Simulation summary

Crystal & Symmetry & System & Method & Remark & Result \\
\hline
reaction AlH(Me-amd)* → Al(Me-amd)* + H* on Cu(111) & - & Me-amd: N,N'-dimethylacetamidinate & rev-vdW-DF2 & this method missed its lab check & energy barrier for the surface reaction from the adsorbed initial state 0.11 eV \\
GaAs & - & platinum on the gallium site (PtGa), charge -2, spin 1/2, about Cs symmetry, nucleus: As with 4 Ga at 2.45 to 2.48 Å, 6.26 Å from the atom with the most spin, mean of 2 alike & PBEsol on HSE06 geometries & - & ⁷⁵As NQCC -9.68 MHz; atomic spin population (Voronoi partitioning) 0.027 electrons \\
non-crystalline In–Ga–Zn oxide with [In]:[Ga]:[Zn] = 10:1:1 & - & O atom (bonded to 4 In at 2.06 to 2.58 Å), quenched structure 5, no defects & HSE06 on r2SCAN geometries & such values missed their lab check; a learned potential made the glass & oxygen-17 quadrupolar coupling C_Q -1.37 MHz \\
non-crystalline In–Ga–Zn oxide with [In]:[Ga]:[Zn] = 5:1:6 & - & O atom (bonded to 2 In and 2 Zn; 3.43 Å from the defect) at an O vacancy holding two H (charge +2; as one H on metal and a hydroxyl; the missing O was bonded to 1 In and 2 Zn; nearest metals Zn at 1.9 Å, Zn at 2.0 Å, In at 2.2 Å, Zn at 2.7 Å and Zn at 3.1 Å) & DFT-r2SCAN & such values missed their lab check; a learned potential made the glass & oxygen-17 quadrupolar coupling C_Q -2.92 MHz; η (EFG) 0.79 \\
amorphous Ga2O3 & - & Ga atom (bonded to 4 O; 3.60 Å from the defect) at an O vacancy (charge +2; the missing O was bonded to 3 Ga; nearest metals Ga at 1.9 Å, Ga at 2.2 Å, Ga at 2.9 Å, Ga at 3.0 Å and Ga at 3.2 Å) & LAK on r2SCAN geometries & such values missed their lab check; a learned potential made the glass; includes a lasting rearrangement of the glass & ⁷¹Ga quadrupolar coupling constant C_Q 11.3 MHz \\
polar orthorhombic (Pca21) HfO₂ with Al on 6.25% of the cation sites and Mo on 3.12% of the cation sites & - & zero stress, one Hf₂₉Al₂MoO₆₄ SQS supercell, best unconstrained minimum-energy path found for switching 32 f.u. & r2SCAN+rVV10 & the saddle is unconfirmed & transition-state volume per cation 33.15 Å3; calculated bandgap energy (at the transition state) 2.53 eV \\
SiCl₄ adsorbate on CoSi₂(111) (Si termination) precovered with diisopropyl-diazabutadiene at 0.7 nm⁻² & - & 1.49 nm² cell, iPr-dad: 1,4-diisopropyl-1,4-diazabutadiene & rev-vdW-DF2 & this method missed its lab check on clean surfaces & binding energy to the surface (negative if bound) -0.52 eV \\
hydroxylated α-Al2O3(0001), with 15.3 bridging OH per nm² & - & C atom (in C8H17Cu2N2; bonded to 3 H and C; C-C 1.53 Å; one of 4 alike) of the adsorbed product of the step O-H* + [Cu(iPr-amd)]2 → O-Cu2(iPr-amd)* + HiPr-amd (iPr-amd = N,N'-diisopropylacetamidinato), coverage 0.73 per nm² & HSE06 ΔSCF on r2SCAN+rVV10 geometries & its lab check passed, but had no case like this; the product may have lower forms & EB(C 1s) (adsorbate-free surface E_vac = 0, calibrated to one experimental line) 289.36 eV \\
argutite (GeO₂) & - & strontium on the germanium site (SrGe) & DFT-r2SCAN & - & nearest-neighbour Sr–O distance, charge state -1 2.15 Å; off-center displacement of Sr (charge state -1) 0.45 Å; nearest-neighbour Sr–O distance, charge state -2 2.16 Å; off-center displacement of Sr (charge state -2) 0.40 Å \\
wurtzite AlN & P63mc & P on Al's site, net spin 0 μB at charge 0 and 1 μB at charge -1 & HSE06 + one-dimensional multiphonon theory & one charge is never the lowest (negative U); such values missed their lab check badly, and real capture can be far faster & electron-capture cross section of the 0 charge state at 300 K, direct multiphonon process 1.1e-17 cm²; electron-capture cross section of the 0 charge state at 150 K, direct multiphonon process 5.1e-19 cm²; electron-capture cross section of the 0 charge state at 450 K, direct multiphonon process 6.2e-17 cm²; Cn (300 K, direct multiphonon capture, defect charge q = 0 before capture) 2.3e-10 cm³/s; thermal activation energy of σn near 300 K, electron capture at q = 0 0.12 eV \\
(O₂)_i in amorphous In–Ga–Zn–O (In:Ga:Zn = 1:3:2) & - & sites beside voids, averaged & DFT-HSE06 & a learned potential made the glass; not checked against measurements; it may sooner change its charge at most sites; a lower hop is often missed; one hop doesn't show how mobile it is; the sites that gave a value needn't be typical & E_mig of the lowest-barrier single jump of O₂ at q = 0 1.86 eV \\
5-coordinate surface site on α-AlF₃(011̄2) & - & reaction Al(acnac)* + F* + Hacnac(g) → Al(acnac)2* + HF(g) (acnac = 4-iminopent-2-en-2-olate) at a top Al atom (originally bonded to 5 F), lateral cell area of 1.92 nm² & r2SCAN+rVV10 & not checked against measurements; a state may be metastable & ligand uptake energy (negative = exothermic) 0.44 eV \\
ordered Hf₀.₅Zr₀.₅O₂ & #7 & gallium on the hafnium site complexed with lanthanum on the hafnium site (GaHf–LaHf), polar orthorhombic phase, Hf and Zr in alternate (001) planes, charge -1, spin 1/2, about C1 symmetry, nucleus: O with 1 O at 2.09 Å, 1 Hf at 2.13 Å and 2 Zr at 2.15 to 2.24 Å, with the most spin & r2SCAN on HSE06 geometries & this charge is never the stable one & ¹⁷O quadrupole coupling constant -7.81 MHz; atomic spin population (Voronoi partitioning) 0.492 electrons \\
non-crystalline In–Ga–Zn oxide with [In]:[Ga]:[Zn] = 2:1:2 & - & In atom (neighbours O at 2.11, 2.15, 2.23, 2.23, 2.29 and 2.36 Å; nearest metal Ga at 3.15 Å; 3.82 Å from the defect) at an O vacancy (charge +2; the missing O was bonded to 1 In, 1 Ga and 1 Zn; nearest metals Ga at 1.9 Å, Zn at 2.0 Å, In at 2.6 Å, Ga at 3.3 Å and Ga at 3.3 Å) & HSE06 on r2SCAN geometries & such values missed their lab check, which had only other elements; a learned potential made the glass; includes a lasting rearrangement of the glass & C_Q(¹¹⁵In) -142 MHz; η (EFG) 0.65 \\
protolytic elimination of CH₄ from SiCl(CH₃)₃ + CH₃CH₂OH to form SiCl(CH₃)₂(OCH₂CH₃) in the gas phase & - & - & r2SCAN-D4//ωB97X-D3(BJ) & - & enthalpy change from reactants to products at 298 K -114.9 kJ mol⁻¹ \\
a-InZnO (In:Zn = 1:1) & - & O atom (bonded to 3 In and 1 Zn; 3.05 Å from the defect) at an O vacancy holding one H (charge +1; as H on metal; the missing O was bonded to 2 In and 2 Zn; nearest metals Zn at 1.9 Å, In at 2.1 Å, Zn at 2.6 Å, In at 3.0 Å and In at 3.6 Å) & DFT-r2SCAN & not checked against measurements; a learned potential made the glass; without the cell's charged background, about 0.2 eV higher per unit of positive charge; with the core hole its sign may differ & initial-state ΔBE(O 1s) vs. the O mean in the defect-free film 0.19 eV; initial-state O 1s core-level shift (CLS) from the same atom's binding energy in the pristine structure -0.15 eV \\
amorphous InGaZnO₄ with 6.9 OH groups/nm² & - & Cl atom (in Cl3HOTa; bonded to Ta; accepting an H bond from O; one of 2 alike) of the adsorbed product of the step O-TaCl4* + H2O → O-TaCl3(OH)* + HCl (earlier: TaCl5 binds at O-H and loses Cl as HCl), at a coverage of 0.86/nm² & HSE06 ΔSCF on r2SCAN+rVV10 geometries & not checked against measurements; one small patch, and a learned potential made the glass; the surface is metastable, as it has a lower form; the product may have lower forms & EB(Cl 2p3/2) minus mean EB of the 5 Cl bonded to Ta in gaseous TaCl₅ -2.37 eV \\
W & #229 & randomly placed S atoms on W sites, c = 3.0/100 per lattice site, no phonons, direction-averaged & LDA + Kubo-Greenwood on PBEsol geometries & spin-orbit coupling, which is left out, would probably raise it & residual resistivity ρ0 33.6 uOhm cm; residual resistivity per unit defect concentration 11 μΩ cm per % of sites \\
In₂O₃ glass & - & reaction In-O + H2 → In-H + H-O of one molecule with one In-O bond, at one 2.05 Å bond picked for a low product, with the attacked In bonded to 5 O, and the leaving O to 3 In at angles of 100° and 141° to the bond, with the molecule beside it, before it reacts & r2SCAN+rVV10 & a learned potential made the glass & In–O distance (attacked atom to leaving atom) 2.08 Å; distance between the attacked In and the attacking H of the molecule 2.55 Å; H(attacking)–H(transferred) distance 0.75 Å; interatomic distance between the departing O and the migrating H 1.97 Å \\
vacancy-compensated Lu-doped Pca2₁ Hf₀.₅Zr₀.₅O₂, Lu on 6.25% of cation sites and vacancies on 1.56% of O sites & - & (001)-oriented film at -2% epitaxial strain, biaxial, one Hf₁₅Zr₁₅Lu₂O₆₃ special quasirandom structure, uniform switching through the t-phase & DFT (LDA) & the same calculation in r2SCAN+rVV10 missed its lab check; real films switch at far lower fields & forward-switching intrinsic Ec, from the steepest gradient of the energy–polarization path 9.2 MV/cm; theoretical intrinsic coercivity from the steepest slope of the polarization-reversal path, backward 8.1 MV/cm \\
F⁻ attack on SiF₃-C(SiH₃)₃ (a cluster representing SiC or SiCO) with Si–C cleavage in water & - & 1 M etchant, 3 more waters treated explicitly, associative channel & ωB97M-V/C-PCM//B3LYP-D4 & this method missed its lab check; the change with temperature is unreliable; rough, as its top isn't a saddle & log₁₀(k_TST/s⁻¹) per bond (80 °C, [etchant] = 1 M) -1.6 \\
GaN(0001), with three F for every four top Ga atoms, after adsorbing 5.7 HF per nm² & - & removal of one surface atom as NH3(g), 1.05 nm² cell & RPBE//r2SCAN+rVV10 & not checked against measurements; a rebuilt layer, which a real surface needn't reach; an upper bound; the polar slab has an unscreened field & lowest-energy removal cost among the sites examined, any ligands taken off the surface 0.29 eV \\
Al₃V & #139 & oxygen at an interstitial site complexed with a vacancy on the aluminum sublattice (Oᵢ–v_Al), Al(4d) vacancy, DO22 structure & DFT-r2SCAN & not checked against measurements; it's magnetic in only some functionals & formation energy relative to the most stable O site in the extreme Al-rich limit, where a native defect has zero formation energy 3.20 eV; formation energy relative to the most stable O site in the extreme V-rich limit, where a native defect has zero formation energy 0.65 eV; formation energy relative to the most stable O site, at the midpoint of the chemical potential range 1.60 eV \\
(0001) face of beta-Si₃N₄ carrying 6.0 NH₂ sites and 6.0 NH sites per nm² & - & band of the twist of BH2 bonded to B and N (one mode per cell) at the reacting site after the step N-H* + B2H6 → N-B2H5* + H2, lateral cell size 1.5 nm² & rev-vdW-DF2 & not checked against measurements; the product may have lower forms & infrared intensity I⊥ (per cell, field perpendicular to the surface plane) 0.8 km/mol \\
Ir(cyclo[CH₂CHCHCHCHCH])(MeCp)* ⟶ Ir(MeCp)* + cyclo[CH₂CHCHCHCHCH]* over iridium(100) & - & - & RPBE//rev-vdW-DF2 & this method puts whole depositions too far uphill; a bond is so stretched that an adsorbate may be little more than its pieces; an adsorbate's ring lies on the surface, and has nearly left its metal & reaction energy at infinite separation of the adsorbed species -1.75 eV \\
the product complex of the gas-phase abstraction Pt(CH3)2(cod) + O → Pt(cyclo[CH2CH2CHCHCH2CHCHCH])(CH3)2 + OH & - & triplet; cod: 1,5-cyclooctadiene & r2SCAN-D4//ωB97X-D3(BJ) & not checked against measurements & ΔH_298 with respect to the isolated reactants -176.1 kJ mol⁻¹ \\
dissociation of adsorbed N₂H₄ into 2 adsorbed NH₂ on Rh(211) at a Cp precoverage of 1.7 nm⁻² & - & simulation cell of 1.78 nm² in the surface plane & harmonic transition-state theory on RPBE//rev-vdW-DF2 & the search may have missed a lower arrangement of the layer & log10(k1/s⁻¹), forward step, T = 200 °C 11.3; log10(k1/s⁻¹), forward step, T = 300 °C 11.7; log10(k1/s⁻¹), forward step, T = 400 °C 12.0; log10 of the reverse rate coefficient in s⁻¹ per surface site at 300 °C, for unit coverages of the reacting species -9.1 \\
reaction of HF with In(OH)₂(H₂O)–AsH₂ (model compound for InAs) that cleaves the In–As linkage in aqueous solution & - & no added explicit waters, c(etchant) = 1 mol dm⁻³, path starting with coordination of the new group to the metal & ωB97M-V/C-PCM//B3LYP-D4 & this method missed its lab check; in ωB97M-V/SMD it lies below a neighboring minimum, so is no barrier from that side; includes the metal's uptake of water; the metal may hold too few waters & Gibbs free energy change from the isolated reactants to transition state 3 (indium–arsenic bond scission) at 25 °C 31.9 kJ mol⁻¹ \\
non-crystalline In–Ga–Zn oxide with [In]:[Ga]:[Zn] = 1:4:1 & - & O atom (bonded to 1 In, 2 Ga and 1 Zn at 1.84 to 2.23 Å), quenched structure 8, no defects & HSE06 on r2SCAN geometries & such values missed their lab check; a learned potential made the glass & oxygen-17 quadrupolar coupling C_Q -3.84 MHz \\
interstitial Mg atom in hydrogenated amorphous carbon (a-C:H) containing 36 at.% H & - & energetically preferred site of each cell, arithmetic mean over cells & DFT-r2SCAN & not checked against measurements; the glass is a bond-switching model; charge or spin leaves the guest in some cells; inside a band & (+1/+2) charge transition level above the VBM -0.44 eV \\
gas-phase protolysis AlH(CH3CH(CH3)O)(CH3) + H2 → AlH2(CH3CH(CH3)O) + CH4 & - & - & transition-state theory with Eckart tunneling on PW6B95-D3(BJ)//ωB97X-D3(BJ) & the same calculation in ωB97M-V missed its lab check on rates & log10 k_HPL at 100 °C (k in cm³/molecule/s) -29.6; log10 k_HPL at 200 °C (k in cm³/molecule/s) -26.0; log10 k_HPL at 300 °C (k in cm³/molecule/s) -23.5; log10 k_HPL at 400 °C (k in cm³/molecule/s) -21.8 \\
a (001) superlattice of perovskite SrTiO3 and SrHfO3 & - & 1 and 3 cation planes in turn, stress-free, space group Pc, pseudocubic axes a ≤ b & DFT-PBEsol & the same calculation in PBEsol on the r2SCAN+rVV10 structure missed its lab check & optical dielectric constant along the a axis 4.64; high-frequency dielectric constant along b 4.64; ε∞ (E ∥ c) 4.71 \\